First-principles data

- Ba2InO4 (I4/mmm, No. 139): r2SCAN meta-GGA daylight through a 10 nm film 89 %, width of hyperbolic range 0.04 eV, mean interband ε2 from 800 to 2500 nm 6.4
- Ruddlesden–Popper Cs2SnI2Cl2 (I4/mmm, No. 139): r2SCAN+rVV10 shifted to the HSE06 gap refractive index at 589 nm (across c) 2.60, refractive index at 589 nm (along c) 2.22